Calculated properties

| compound | space group | method | result |
|---|---|---|---|
| Pd2AuAgCu2Sn2 | Pm | GGA-PBE | average distance between Pd and its 12 nearest neighbours 2.887 Å; average distance between Au and its 12 nearest neighbours 2.869 Å |
| Co2Ni2CuPd3 | Pmm2 | GGA-PBE | average distance between Pd and its 12 nearest neighbours 2.658 Å |
| Pd3AgCu2Sn2 | Pm | GGA-PBE | average distance between Pd and its 12 nearest neighbours 2.849 Å |